{"formula": "tetragonal Sr2CaPN", "sg": "P4/mmm", "xc": "r2SCAN", "remark": "has imaginary modes", "largest imaginary phonon frequency [1/cm]": -81, "maximum phonon frequency [1/cm]": 483, "highest zone-center longitudinal optical phonon frequency [1/cm]": 442}
{"formula": "Cu3Ta7O19", "sg": "P63/m", "xc": "r2SCAN", "remark": "has imaginary modes", "largest imaginary phonon frequency [1/cm]": -27, "maximum phonon frequency [1/cm]": 997}
{"formula": "tetragonal Rb2LaNb2O7Cl", "sg": "P4/mmm", "xc": "r2SCAN", "remark": "has imaginary modes", "largest imaginary phonon frequency [1/cm]": -124, "maximum phonon frequency [1/cm]": 930}
{"formula": "monoclinic AgZn2F6", "sg": "C2/m", "xc": "r2SCAN", "remark": "has imaginary modes", "largest imaginary phonon frequency [1/cm]": -136, "maximum phonon frequency [1/cm]": 481}